Simulation summary

With r2SCAN, we obtain for an In atom (bonded to 5 O; to 4 O without the defect; 3.39 Å from the defect) at an O vacancy (charge +2; the missing O was bonded to 1 In and 2 Zn; nearest metals Zn at 1.9 Å, Zn at 2.2 Å, Zn at 2.6 Å, In at 3.0 Å and In at 3.4 Å) in amorphous InGaZnO_x (In/Ga/Zn molar ratio 1/1/4) (remark: such values missed their lab check, which had only other elements; a learned potential made the glass) a C_Q(¹¹⁵In) of 267 MHz and an EFG tensor asymmetry of 0.40. Calculations on an In atom (bonded to 5 O; 2.59 Å from the defect) at interstitial H (charge -1; as a hydroxyl; nearest metals Ga at 2.4 Å, Ga at 2.5 Å, In at 2.6 Å, Ga at 3.0 Å and Ga at 3.1 Å) in amorphous indium gallium oxide with an atomic In:Ga ratio of 1:5 with LAK on r2SCAN geometries (remark: such values missed their lab check, which had only other elements; a learned potential made the glass; metals trap two of the electrons, and in HSE06 such forms are almost never as stable as charge +1) yield a C_Q(¹¹⁵In) of -241 MHz.